crystal	space group	case	method	result
GaAl3N4	Pm	-	HSE06+D3	V/N 10.4 Å³ per atom
α-Ga₄GeO₈	-	-	r2SCAN	Wulff shape elongation 1.04; equilibrium morphology flatness 1.337; surface area fraction of the dominant form on the equilibrium crystal shape 37 %; surface energy weighted by Wulff facet area fractions 1.20 J m⁻²; formation energy at a particle size of 5 nm -1.914 eV per atom; sphericity (Wulff construction) 0.89
MgCl6	C2/m	-	r2SCAN+rVV10	V/N 24.6 Å³ per atom
SrFe₂AsP	I4mm, #107	-	r2SCAN	largest atom-resolved magnetic moment 2.67 μ_B; magnetization 0.00 T; magnitude of the spin polarization at the Fermi level 0.00 %; lowest energy among non-FM spin configurations, referenced to FM -246 meV per magnetic atom
Cd₂PCl₂	P2₁/c, #14	-	HSE06 with spin-orbit coupling where it matters, at 300 K	density of states effective mass of holes calculated with the HSE06 hybrid functional 1.19 m_0
V₁₅FeC₈	Cm, #8	-	r2SCAN	V/N 10.7 Å³ per atom
Ti₄NiSb₂	I4/mcm, #140	-	r2SCAN	E_form -0.52 eV per atom
InAsS₄	I4̄, #82	Sn substituting for In	r2SCAN+rVV10, against HSE06's band edges	donor level below the CBM 0.92 eV; EA − EV 2.01 eV; ionization energy of the deepest defect level, measured from the nearer band edge 0.92 eV